First-principles data

Calculations on the (001) surface of Sr2Mg(BO3)2 (C2/m) with r2SCAN yield an ionization potential of 4.14 eV. With r²SCAN+rVV10, we obtain for rhombohedral Ga₄ZnAs₄S (No. 160) a flatness of the equilibrium crystal shape of 1.